{"formula": "a rearranged form of bare monoclinic HfO2(001), after adsorbing 0.9 HBr per nm²", "case": "1.05 nm² cell", "xc": "HSE06//r2SCAN+rVV10", "ΔE_vac vs. the unmodified surface (referenced to the potential deep in the slab) [eV]": -0.28}
{"formula": "Si(111) with top-site H termination (one H per top Si atom) and 2.6 Cl per nm² substituted for H", "case": "lateral cell area of 1.15 nm²", "xc": "RPBE//r2SCAN+rVV10", "remark": "r2SCAN+rVV10 missed its lab check on level shifts", "ΔE_vac vs. the unmodified surface (referenced to the potential deep in the slab) [eV]": 0.54}